Calculated properties

1. monoclinic HfO₂ (P2₁/c), nearest-neighbor Ca_Hf–Si_Hf pair, q = -2: DFT-r2SCAN net Bader charge of one oxygen atom located 3.0 Å from the center of the defect, for the higher-valued of 2 kinds of site there -1.35 e, Bader charge of one O atom 3.1 Å from the defect center -1.30 e, Bader charge of one O atom 3.4 Å from the defect center -1.35 e, Bader charge of one O atom 3.7 Å from the defect center -1.30 e, Bader charge of one Hf atom 3.8 Å from the defect center 2.61 e, mean Bader charge per atom for 2 O atoms lying 3.8 Å from the defect center -1.33 e